Ge(100)-(2×1), with one SH and one H on each dimer, and every SH on the same side of the row, etch step (*Ge)2(*GeH)Ge(SH) + HBr(g) → (*Ge)2(*GeH)GeBr + H2S(g) (HBr replacing SH), at the Ge that starts bonded to S at 2.27, Ge at 2.45, Ge at 2.46 and Ge at 2.51 Å, whose 2.27 Å bond breaks, 1.28 nm² cell / HSE06-D3(BJ)//r2SCAN+rVV10 (remark: its k-points omit Γ, so the gap may be too wide) / lowest unoccupied orbital energy ε_LUMO of the slab relative to E_vac (post-step, any volatile product removed) -3.94 eV
(101) face of α-cristobalite (SiO2) bearing 4.9 single silanols (≡Si–OH) per square nanometre, reaction B-O-H* + ZrCl4 → B-O-ZrCl3* + HCl (next cycle's ligand exchange; following O-H* + BCl3 → O-BCl2* + HCl and then O-BCl2* + H2O → O-BCl(OH)* + HCl and then O-BCl(OH)* + H2O → O-B(OH)2* + HCl; the grafted B is bonded to one O of the surface), 1.63 nm² cell / HSE06-D3(BJ)//r2SCAN+rVV10 / lowest unoccupied eigenvalue of the final-state slab (E_vac = 0, any gas-phase product removed) -2.94 eV
NH2/NH-terminated β-Si3N4(0001) (6.0 and 6.0 nm⁻², respectively), reaction N-H* + SnMe4 → N-SnMe3* + CH4 (first ligand exchange), 1.50 nm² cell / HSE06-D3(BJ)//r2SCAN+rVV10 / lowest unoccupied eigenvalue of the final-state slab (E_vac = 0, any gas-phase product removed) -0.85 eV
hydroxylated m-ZrO2(-111) slab carrying 4.5 bridging OH groups per square nanometre, reaction O-H* + Zr(OMe)4 → O-Zr(OMe)3* + MeOH (first ligand exchange), 1.33 nm² cell / HSE06-D3(BJ)//r2SCAN+rVV10 / lowest unoccupied eigenvalue of the final-state slab (E_vac = 0, any gas-phase product removed) -1.29 eV